Calculated properties

* cubic perovskite NbBaO$_{3}$: PBEsol+DMFT largest lasting moment of a d shell in the paramagnet 0.194 μB, largest instantaneous moment of a d shell 1.488 μB